Calculated properties

rev-vdW-DF2 gives the band of the O-H stretch of hydrogen-bonded OH bonded to Hf (one mode per cell) at the reacting site after the step O-Hf(C5H5)2Cl* + H2O → O-Hf(C5H5)2(OH)* + HCl (earlier: HfCp2Cl2 binds at O-H and loses Cl as HCl) on (101) surface of α-cristobalite SiO2 with 4.9 Q³ silanols/nm² (A_cell = 1.6 nm²) (remark: not checked against measurements; the product may have lower forms) an infrared intensity (per cell, field normal to the surface) of 27 km/mol.